DFT results

Sn₂CGe (#160), -1.5% biaxial (101̄0) strain at constant perpendicular cell length / LDA / D(E) averaged from about 0.2 eV below to about 0.2 eV above E_F: 0.161 states/eV per atom / average Fermi velocity: 4.269 10⁵ m/s / E_strained − E_unstrained: 5.723 meV per atom / average of the two in-plane principal stresses (tension taken as positive): -2.950 GPa
BaBi₂ (#63) / BLYP / D(E) averaged from about 0.2 eV below to about 0.2 eV above E_F: 0.401 states/eV per atom
cubic lutetium dihydride, -3% biaxial (001) strain at constant perpendicular cell length / rSCAN / D(E) averaged from about 0.2 eV below to about 0.2 eV above E_F: 0.175 states/eV per atom / average Fermi velocity: 7.819 10⁵ m/s
AuAg3Sn4 (C2/m), on the lattice of AuCu3Sn4 / PBEsol / D(E) averaged from about 0.2 eV below to about 0.2 eV above E_F: 0.290 states/eV per atom
Bi₂TiAlO₆ (#123), under 3 GPa / PBEsol / D(E) averaged from about 0.2 eV below to about 0.2 eV above E_F: 0.274 states/eV per atom
Ga₂PSb (#160) / r2SCAN / D(E) averaged from about 0.2 eV below to about 0.2 eV above E_F: 0.016 states/eV per atom
MgSiSb2 (R-3m) / PBEsol / D(E) averaged from about 0.2 eV below to about 0.2 eV above E_F: 0.513 states/eV per atom
Bi₃Sb₂Te₅ (#166), uniaxial strain ∥ [0001]: +1% / PBEsol / D(E) averaged from about 0.2 eV below to about 0.2 eV above E_F: 0.569 states/eV per atom / E_strained − E_unstrained: 0.360 meV per atom / uniaxial stress (tension positive): 0.232 GPa